gallium aluminum phosphide Ga3AlP4 in P-43m, cubic, La-on-Ga substitution, an ordered alloy by DFT-HSE06 -> distance between La and its nearest neighbor P in the 0 charge state 2.74 Å, La off-site displacement, q = 0 0.14 Å